LiK2BiBr6 in R3 / PET-MAD-S 1.6 (machine-learned potential) / atomic volume: 32.7 Å^3/atom